DFT results

Task: estimate the DFT (r2SCAN) result for a substitutional nickel impurity at the cobalt site (site 5 of 7) in CoCu [P3m1, #156] (4.76% Ni doping).
Answer: density of states N(E) averaged over approximately EF ± 0.4 eV 0.574 states/eV per atom, spin polarisation in the vicinity of the Fermi level -51.01 %, total magnetic moment per cell 36.34 μB and largest atomic spin magnetic moment 1.927 μB

Q: What does DFT (r2SCAN) give for a neutral carbon-site vacancy (next to 2 Si and 2 W) in WTi₂SiC₄ [Pm, #6] (32-atom supercell)?
A: The density of states N(E) averaged over approximately EF ± 0.4 eV is 0.350 states/eV per atom.

Q: What does SCAN+rVV10 give for Cu substituting for V in B2 VRu [Pm-3m] (25% Cu)?
A: The density of states N(E) averaged over approximately EF ± 0.4 eV is 0.854 states/eV per atom.

Task: estimate the HSE06+D3(BJ) result for a neutral interstitial oxygen atom in Pt₅S₅Se₄Te [P3m1, #156] (45-atom supercell).
Answer: density of states N(E) averaged over approximately EF ± 0.4 eV 0.143 states/eV per atom

Task: estimate the hybrid DFT (HSE06) result for a substitutional antimony impurity at the tin site in IrSn [P3̄m1, #164] (1-in-18 replacement).
Answer: density of states N(E) averaged over approximately EF ± 0.4 eV 0.310 states/eV per atom

Q: What does WC give for La substituting for Sr in Sr2Pt3AgAl4 [P-4m2] (1 in 8)?
A: The density of states N(E) averaged over approximately EF ± 0.4 eV is 0.562 states/eV per atom.

Q: What does DFT (PBEsol) give for HfZr₂TiN₄ [P6̄m2, #187]?
A: The density of states N(E) averaged over approximately EF ± 0.4 eV is 0.288 states/eV per atom.

Task: estimate the hybrid DFT (HSE06) result for ZrTi4Co [P4/mmm].
Answer: density of states N(E) averaged over approximately EF ± 0.4 eV 0.808 states/eV per atom, spin polarisation in the vicinity of the Fermi level 1.40 % and largest atomic spin magnetic moment 1.623 μB

Task: estimate the DFT (PBEsol) result for Ti₂NbCo₃ [Imma, #74].
Answer: density of states N(E) averaged over approximately EF ± 0.4 eV 0.841 states/eV per atom

Q: What does hybrid DFT (HSE06) give for LaRu2GeSi [I4mm]?
A: The density of states N(E) averaged over approximately EF ± 0.4 eV is 0.350 states/eV per atom.

Q: What does DFT (PBEsol) give for ScHfAg₄ [P4/mmm, #123]?
A: The density of states N(E) averaged over approximately EF ± 0.4 eV is 0.408 states/eV per atom.

Task: estimate the r2SCAN+SOC result for a neutral native lanthanum interstitial in La₃Pd [Cmcm, #63] (24-atom supercell).
Answer: density of states N(E) averaged over approximately EF ± 0.4 eV 1.153 states/eV per atom

Q: What does r2SCAN+rVV10 give for Co substituting for Ru in Ru2PtGa3 [P4/mmm] (1 in 8)?
A: The density of states N(E) averaged over approximately EF ± 0.4 eV is 0.363 states/eV per atom.

Q: What does vdW-DF3-opt1 give for a neutral zirconium-site vacancy (site 4 of 4) in Zr₅Ti₃N₈ [Cmm2, #35] (32-atom supercell)?
A: The density of states N(E) averaged over approximately EF ± 0.4 eV is 0.353 states/eV per atom.

Task: estimate the hybrid DFT (HSE06) result for a neutral interstitial hydrogen atom in NbPt₇ [C2/m, #12] (32-atom supercell).
Answer: density of states N(E) averaged over approximately EF ± 0.4 eV 0.523 states/eV per atom

Task: estimate the OFR2 result for YbIr₂ [Fd3̄m, #227].
Answer: density of states N(E) averaged over approximately EF ± 0.4 eV 0.883 states/eV per atom

Task: estimate the hybrid DFT (HSE06) result for HfAgAu₃ [Amm2, #38].
Answer: density of states N(E) averaged over approximately EF ± 0.4 eV 0.346 states/eV per atom and formation energy referenced to the I4/mmm phases of HfAu₄ and HfAg₄ -24.64 meV/atom

Q: What does DFT (PBEsol) give for neutral antisite aluminum on the platinum sublattice (next to 2 Al, 1 Ge, 4 Pt and 4 Sc) in Sc₂Pt₄AlGe [Amm2, #38] (24-atom supercell)?
A: The density of states N(E) averaged over approximately EF ± 0.4 eV is 0.336 states/eV per atom.

Q: What does hybrid DFT (HSE06) give for a substitutional tin impurity at the aluminum site in 211 MAX phase Ta₂AlC (1-in-8 replacement)?
A: The density of states N(E) averaged over approximately EF ± 0.4 eV is 0.274 states/eV per atom.

Q: What does hybrid DFT (HSE06) give for Zr substituting for Sc in Sc3PtGa2Al3 [P-62m] (1 in 9)?
A: The density of states N(E) averaged over approximately EF ± 0.4 eV is 0.222 states/eV per atom.

Q: What does DFT (r2SCAN) give for neutral antisite zirconium on the magnesium sublattice in MgZrPdZn [F4̄3m, #216] (32-atom supercell) (remark: doubtful: the average over energy may be far from the value at the Fermi level itself, and can even change the other way)?
A: The density of states N(E) averaged over approximately EF ± 0.4 eV is 0.456 states/eV per atom.

Task: estimate the hybrid DFT (HSE06) result for Mo₃VS₃Se₅ [P3m1, #156].
Answer: density of states N(E) averaged over approximately EF ± 0.4 eV 0.108 states/eV per atom, spin polarisation in the vicinity of the Fermi level 19.96 % and largest atomic spin magnetic moment 1.186 μB

Q: What does HISS give for TiIn₃ [I4/mmm, #139]?
A: The density of states N(E) averaged over approximately EF ± 0.4 eV is 0.349 states/eV per atom.

Task: estimate the r2SCAN+SOC result for a substitutional zinc impurity at the silver site (site 3 of 6) in Ag₂Cu [P3m1, #156] (1-in-24 replacement).
Answer: density of states N(E) averaged over approximately EF ± 0.4 eV 0.261 states/eV per atom

Task: estimate the r2SCAN+SOC result for a substitutional boron impurity at the carbon site (next to 1 Mo and 3 Si) in WMoSi₃C₅ [R3m, #160] (1-in-20 replacement) (remark: doubtful: the average over energy may be far from the value at the Fermi level itself, and can even change the other way).
Answer: density of states N(E) averaged over approximately EF ± 0.4 eV 0.321 states/eV per atom

Q: What does r2SCAN+D3(BJ)-ATM give for neutral antisite tellurium on the calcium sublattice in Ca₃LaY₃Te₈ [R3̄m, #166] (30-atom supercell) (remark: doubtful: the cell, or its vacuum, may be too small for this result)?
A: The density of states N(E) averaged over approximately EF ± 0.4 eV is 0.245 states/eV per atom.

Task: estimate the HSE03 result for a neutral arsenic-site vacancy (site 1 of 2) in Sc₅TiAs₆ [C2/m, #12] (36-atom supercell).
Answer: density of states N(E) averaged over approximately EF ± 0.4 eV 0.295 states/eV per atom

Task: estimate the hybrid DFT (HSE06) result for Ta₇Mo [P1̄, #2].
Answer: density of states N(E) averaged over approximately EF ± 0.4 eV 0.970 states/eV per atom

Task: estimate the r2SCAN+D3(BJ) result for a substitutional cadmium impurity at the indium site (site 1 of 2) in Pt₁₂PdIn₃ [P4/mmm, #123] (1-in-6 replacement).
Answer: density of states N(E) averaged over approximately EF ± 0.4 eV 0.812 states/eV per atom

Q: What does AM05 give for TiPtNiZn [I-4m2] (remark: doubtful: the average over energy may be far from the value at the Fermi level itself, and can even change the other way)?
A: The density of states N(E) averaged over approximately EF ± 0.4 eV is 0.689 states/eV per atom.

Task: estimate the hybrid DFT (HSE06) result for a substitutional silicon impurity at the germanium site in Hf₂Ge [I4/mcm, #140] (1-in-8 replacement).
Answer: density of states N(E) averaged over approximately EF ± 0.4 eV 0.294 states/eV per atom

Task: estimate the DFT (PBEsol) result for a neutral phosphorus-site vacancy (site 2 of 3) in Y₈P₄Se₃ [C2/m, #12] (30-atom supercell).
Answer: density of states N(E) averaged over approximately EF ± 0.4 eV 0.426 states/eV per atom